Computed values

## low-density amorphous InGaZnO4 (5.53 g/cm³), Zn atom (with a share of the trapped electrons; neighbours O at 1.88 Å; H at 1.64 Å; nearest metal In at 2.58 Å; 1.64 Å from the defect) at an O vacancy holding one H (charge -1; as H on metal; the missing O was bonded to 1 Ga and 2 Zn; nearest metals Zn at 1.8 Å, Zn at 2.5 Å, Ga at 2.7 Å, Zn at 3.4 Å and Ga at 3.8 Å)
r2SCAN meta-GGA results
remark: not checked against measurements; a learned potential made the glass; metals trap two of the electrons, and in HSE06 such forms are almost never as stable as charge +1; without the cell's charged background, about 0.2 eV higher per unit of positive charge; with the core hole its sign may differ
initial-state Zn 1s binding-energy shift (relative to its element's mean in the defect-free film): 1.43 eV
initial-state Zn 1s binding-energy shift (relative to the same atom without the defect): 1.36 eV